Computed values

Compound & Space group & Theory & Result \\
\hline
vanadium cobalt germanide (VCo4Ge2) & R-3m, No. 166 & r2SCAN & ⟨V_Bader⟩(V) 8.9 Å³; ⟨V_Bader⟩(Co) 12.4 Å³; ⟨V_Bader⟩(Ge) 14.4 Å³ \\
Sc-Hf-Rh compound ScHf2Rh5 & Pbam, No. 55 & r2SCAN & ⟨V_Bader⟩(Sc) 9.4 Å³; ⟨V_Bader⟩(Hf) 12.5 Å³; ⟨V_Bader⟩(Rh) 18.5 Å³ \\
TaS4I & C2/c, No. 15 & r2SCAN+rVV10 & ⟨V_Bader⟩(Ta) 12.0 Å³; ⟨V_Bader⟩(S) 25.1 Å³; ⟨V_Bader⟩(I) 41.6 Å³ \\
Na2BSO4F3 & P-1, No. 2 & r2SCAN & ⟨V_Bader⟩(Na) 8.5 Å³; ⟨V_Bader⟩(B) 1.0 Å³; ⟨V_Bader⟩(S) 3.5 Å³; ⟨V_Bader⟩(O) 15.9 Å³; ⟨V_Bader⟩(F) 14.9 Å³ \\